Computed values

W-for-Ru substitution at the Σ5 (210)[001] symmetric tilt grain boundary in RuAl of CsCl type, 1 solute atom per 1.19 nm² by r2SCAN meta-GGA (remark: not checked against measurements) => segregation energy at the most stable site, relative to a substitutional site in bulk RuAl (negative = favorable segregation) -1.84 eV
bare GaAs(110), N atom (in N2, which has no bond to the surface; bonded to N; one of 2 alike) of reacted N2O (split into N2 (with no bond to the surface) and O (on Ga)), coverage 0.74 per nm² by r2SCAN+rVV10 (remark: other products may be lower) => internuclear distance of the nitrogen-nitrogen bond 1.09 Å, perpendicular height above the outermost heavy atom of the adsorbate-free substrate 1.5 Å
transition state of the gas-phase ligand exchange Co(tmeda)Cl2 + SiH2Cl2 → CoH(tmeda)Cl + SiHCl3, quartet path; tmeda: tetramethylethylenediamine by ωB97X-D3(BJ) => forming Si–Cl bond length 2.18 Å, forming-bond Si-Cl Mayer BO 0.88
clean (111) surface of rhodium, band of the Ti-Cl stretch of Cl bonded to Ti (one mode per cell) at the reacting site before the step TiCl3* → TiCl2* + Cl* (earlier: TiCl4 dissociates at its bond to Cl), 1.0 nm² supercell by rev-vdW-DF2 (remark: such values missed their lab check in r2SCAN+rVV10) => ω$_{harm}$ 430 cm⁻¹
pristine (010) facet of β-phase Ga$_{2}$O$_{3}$, C atom (bonded to H and 2 C; one of 5 alike) of intact adsorbed aniline, coverage 0.73 × 10¹⁴ cm⁻² by PBEsol ΔSCF on r2SCAN+rVV10 geometries (remark: its lab check passed, but had no case like this; the surface is metastable, as it has a lower form) => C 1s binding energy (referenced to the vacuum level of the adsorbate-free surface, calibrated to one measured line) 291.02 eV
cubic Ge in #227, substitutional C on the Ge site at the 90° Shockley partial dislocation, Burgers vector 1/6⟨112⟩, line along ⟨110⟩, glide plane (111), core structure: glide set, with the single-period reconstruction, one defect per 16.1 Å of line by HSE06 on r2SCAN geometries (remark: not checked against measurements; an electronic state is unsure) => thermodynamically stable defect charge state at the core, midgap Fermi level 0.00 e, lowest-formation-energy charge state in the bulk crystal, E$_{F}$ at midgap 0.00 e
reaction Ir(EtCp)(chd)* → Ir(chd)* + (EtCp)* on Ir(211), chd: 1,3-cyclohexadiene by harmonic transition-state theory on RPBE//rev-vdW-DF2 (remark: an adsorbate's ring lies on the surface, and has nearly left its metal) => log10 k$_{fwd}$ (s⁻¹) at 200 °C 12.2, log10 k$_{fwd}$ (s⁻¹) at 300 °C 12.3, log10 k$_{fwd}$ (s⁻¹) at 400 °C 12.4
Si–O bond cleavage in the low-k organosilicate cluster model Si(CH$_{3}$)$_{2}$(OH)–OSi(OH)$_{3}$ by HF$_{2}$⁻ with NH$_{4}$⁺ in aqueous solution, associative mechanism, 3 additional explicit waters, preformed etchant complex at 1 mol/L by LC-ωPBE-D3(BJ)/SMD//B3LYP-D4 (remark: this method missed its lab check; the change with temperature is unreliable) => common logarithm of the transition-state theory (TST) rate per bond per second with 1 molar pre-associated etchant at 80 °C 0.3
amorphous InGaO_x (In/Ga = 1/5), O atom (bonded to 3 Ga; 2.78 Å from the defect) at an O vacancy with one H 2.2 Å away (charge -1; as H on metal; the missing O was bonded to 3 Ga; the metals nearest to the vacant site are Ga at 1.5 Å, Ga at 1.6 Å, Ga at 2.2 Å, In at 3.2 Å and Ga at 3.4 Å) by LAK on r2SCAN geometries (remark: such values missed their lab check; a learned potential made the glass; metals trap two of the electrons, and in HSE06 such forms are almost never as stable as charge +1) => C_Q (e²qQ/h) of ¹⁷O 5.60 MHz
Si, substitutional Zn atom complexed with a substitutional Pt atom, charge -1, spin 1/2, about Cs symmetry, nucleus: Pt with 3 Si at 2.32 to 2.34 Å and 1 Zn at 2.54 Å, part of the defect and with the most spin by DD-PBE0 on HSE06 geometries (remark: transition-metal guests' couplings missed their lab check; sensitive to the k-mesh; rough, as it's sensitive to the k-mesh; the orbital term is left out, and may be large) => axial component (A$_{∥}$ − A$_{iso}$)/2 of the ¹⁹⁵Pt hyperfine tensor 223 MHz
added carbon atom in amorphous Ru$_{37}$Ta$_{37}$N$_{26}$, ensemble average over cells by r2SCAN on a learned potential's geometries (remark: a learned potential made the glass; too high, as those sites weren't relaxed in DFT) => median ΔE$_{site}$ of the other sites above the global-minimum site 2.21 eV
5-atom palladium cluster supported on monolayer HfS$_{2}$ in the 1T phase, most stable horizontal arrangement by r2SCAN+rVV10 => minimum intra-cluster Pd-Pd bond length 2.69 Å, d$_{min}$ to surface S 2.31 Å, cluster net charge from Bader analysis -0.01 e, cluster net spin magnetic moment from Hirshfeld analysis 0.0 Bohr magnetons, adhesion energy from a single-point free-cluster reference at the supported geometry (positive if bound) 11.11 eV
parallel bilayer of Bi2SeTe2 in AbCaB CaBcA stacking, stacking written from the bottom layer up, anion sites capitalized by optB86b-vdW (remark: not checked against measurements) => VBM energy with the top-side vacuum level set to zero -5.258 eV, CBM energy referenced to the top-surface vacuum level -4.704 eV
GaN, Ga vacancy complexed with an In dopant on a Ga site, total magnetization (μB): 2 for q = +1, 3 for q = 0 by HSE06 hybrid DFT (remark: the same atoms are lower as another defect; may be a broken-symmetry spin state; the spin is unsure) => (1+/0) donor level above the valence band 0.67 eV, donor ionization energy (1+/0) 2.54 eV
freestanding (111)-oriented Hf$_{0.5}$Zr$_{0.5}$O$_{2}$ thin film 5 cation layers thick, cut from the ferroelectric orthorhombic Pca2_1 phase, polar c axis, layer-by-layer Hf/Zr ordering, coverage of 4 H$_{2}$O on each face with 1 H⁺ relocated from the positive to the negative face, both per 45 Å² by r2SCAN+rVV10 (remark: not checked against measurements; some molecules are loosely bound and turn easily; sensitive to the arrangement of H) => vacuum level (VL) offset of the +P face with respect to the −P face 1.00 eV, IP − IP_bare (each from the bulk valence band edge and averaged over both faces) -1.56 eV
ligand-exchange pathway from In(CH$_{3}$)$_{3}$ + SiCl(CH$_{3}$)$_{3}$ to In(CH$_{3}$)$_{2}$Cl + Si(CH$_{3}$)$_{4}$ in the gas phase by PBE0-D3(BJ)//ωB97X-D3(BJ) (remark: not checked against measurements) => enthalpy change from reactants to products at 298 K -51.5 kJ/mol
hexagonal CW in #187, Ar interstitial, alternative low-energy site, Ar kicks out a host C atom and occupies its site, coordinated by 6 W and 3 C, 0.43 Å from the nearest ideal C position, with host C displaced off-lattice by PBEsol on rescaled r2SCAN geometries (remark: not checked against measurements; the small cell strains the interstitial, raising its energy) => energy relative to the most stable r2SCAN site (Ar with 6 W and 9 C neighbors, host C displaced off the lattice sites) excluding zero-point energy -0.31 eV
W(110), with half a layer of O in threefold hollows (2×1), N atom (in NH2; bonded to 2 H, and to 2 W of the surface) of the adsorbed product of the step NH3 → NH2* + H* (NH3 dissociates at a bond to H), coverage 0.88 per nm² by PBEsol ΔSCF on r2SCAN+rVV10 geometries (remark: its lab check passed, but had no case like this; the product may have lower forms) => N 1s core-level binding energy (CLBE, Fermi-level reference, aligned to one measured peak) 398.30 eV
a 6-atom Rh cluster on bare monoclinic ZrO2(-111), lowest form found, unreacted with the surface by HSE06+D3(BJ)//r2SCAN+rVV10 (remark: the same calculation in r2SCAN+rVV10 missed its lab check; rests on an intact structure that is metastable against reacting with the surface) => average adatom–adatom binding energy per atom of the cluster, isolated-adatom reference (positive = attractive) 0.99 eV
SiH2Cl2 adsorbed on fluorinated hexagonal La2O3(0001), with 15.0 F per nm², coverage 0.83 per nm², intact by RPBE-D3//r2SCAN+rVV10 (remark: not checked against measurements; one of several forms of this termination; the surface is metastable, as it has a lower form) => binding energy to the surface (negative if bound) -0.40 eV
tetragonal GeO$_{2}$, Ag dopant on a Ge site, charge -1, spin 1, about D2h symmetry, nucleus: O with 3 Ge at 1.87 to 1.90 Å, 4.46 Å from the atom with the most spin, mean of 8 alike by DD-PBE0 on HSE06 geometries => isotropic hyperfine interaction with the oxygen-17 nucleus -1.06 MHz, anisotropic part b of the ¹⁷O hyperfine interaction (A∥ = a$_{iso}$ + 2b) -0.73 MHz, quadrupolar coupling constant χ of oxygen-17 8.07 MHz, N↑ − N↓ in the atom's Voronoi cell 0.007 electrons
tetragonal AsTa in #109, freestanding (001) thin film (t = 0.59 nm), 4 atomic layers thick, inequivalent surfaces, Ta-terminated top covered by an ordered fluorine overlayer at 8.4 atoms nm⁻² by PBEsol on rescaled r2SCAN geometries => DOS(E$_{F}$) normalised by the number of atoms in the conductor 0.614 states/(eV atom)
sapphire (Al$_{2}$O$_{3}$), H interstitial complexed with a Si dopant on an Al site, μ$_{tot}$(q = -1) = 1 μB, μ$_{tot}$(q = -2) = 0 μB, q = -1 in a metastable atomic configuration by r2SCAN meta-GGA (remark: it has rearranged away from the named sites; from an extrapolated curve; such barriers missed their lab check, and real ones can be far lower) => ΔE$_{b}$ for hole capture, q = -2 (classical, from potential energy curves along the configuration coordinate) 2.39 eV
GaP (F-43m) with Te on 3.12% of the P sites (7.7×10²⁰ cm⁻³), periodic array of neutral dopants, at the undoped r2SCAN lattice, no spin-orbit coupling by TASK on r2SCAN geometries (remark: not checked against measurements; the sampled k-points may miss some valleys) => Fermi energy E$_{F}$ above the conduction-band minimum (CBM) 0.231 eV